First-principles data

Crystal & Space group & Theory & Density of states within about 0.2 eV of the Fermi level [states/eV per atom] \\
\hline
CsCl-type YSb & Pm-3m & MS2 & 0.824 \\